Simulation summary

At the harmonic transition-state theory on RPBE//rev-vdW-DF2 level, the elementary step HCHO* → CH₂* + O* on CH₂CHCH₂-covered Ru(0001) with 2.9 preadsorbed CH₂CHCH₂ per nm² (slab area 1.02 × 10⁻¹⁴ cm² per cell) (remark: any barrier to entering the layer is left out) shows a log10 of the reaction probability per collision from the gas (300 °C, if the layer doesn't block it) of -6.9.
At the harmonic transition-state theory on r2SCAN+rVV10//rev-vdW-DF2 level, the reaction MoHCp(CO)3* → MoHCp(CO)2* + CO* on Mo(110) precovered with 1.7 (Cp) per nm² (slab area 1.75 × 10⁻¹⁴ cm² per cell) (remark: the same calculation in rev-vdW-DF2 missed its lab check on clean surfaces' barriers; an earlier saddle may be higher; may be too fast, as any rise to the separated fragments isn't counted) shows a log10 of the reaction probability per collision from the gas (300 °C, if the layer doesn't block it) of 0.0.
According to harmonic transition-state theory on RPBE//rev-vdW-DF2, the reaction Ir(MeCp)(chd)* → Ir(cyclo[C(CH2)CHCHCHCH])(chd)* + H* on Ir(100) (chd: 1,3-cyclohexadiene) has a log10 of the reaction probability per collision from the gas (300 °C) of 0.0.
According to harmonic transition-state theory on r2SCAN+rVV10//rev-vdW-DF2, the reaction Rh(CH2CHCHCH2)(Cp)* → Rh(Cp)* + CH2CHCHCH2* on Rh(111) precovered with 10.2 O per nm² (slab area 1.57 × 10⁻¹⁴ cm² per cell) (remark: the same calculation in rev-vdW-DF2 missed its lab check on clean surfaces' barriers; any barrier to entering the layer is left out; DFT didn't follow the whole path; the slab's lower magnetic state isn't used; may be too fast, as any rise to the separated fragments isn't counted) has a log10 of the reaction probability per collision from the gas (300 °C, if the layer doesn't block it) of 0.0.
According to harmonic transition-state theory on RPBE//rev-vdW-DF2, the reaction CoCp2* → Co(cyclo[CCHCHCHCH])(Cp)* + H* on Co/Si-terminated CoSi(100) precovered with 3.8 I per nm² (1.56 nm² cell) (remark: the search may have missed a lower arrangement of the layer; any barrier to entering the layer is left out; may be too fast, as any rise to the separated fragments isn't counted) has a log10 of the reaction probability per collision from the gas (300 °C, if the layer doesn't block it) of -4.7.
At the harmonic transition-state theory on RPBE//rev-vdW-DF2 level, SiCl₄* → SiCl₃* + Cl* over Si-terminated NbSi₂(101̄2) in the presence of 6.5 CH₃ per nm² (slab area 1.53 × 10⁻¹⁴ cm² per cell) (remark: the barrier may be too high, as the path starts above the reactants' lowest state; the surface itself rearranges; may include a further rebuilding of the surface; the barrier may be too low, as DFT didn't follow the whole path; may be too fast, as any rise to the separated fragments isn't counted) shows a log10 of the reaction probability per collision from the gas (300 °C, if the layer doesn't block it) of -21.5.